Simulation summary

SevenNet-l3i5 (machine-learned potential) predicts that gallium orthotantalate (Pnc2, no. 30) has an energy relative to the P2/c ordering of 23.61 meV per atom.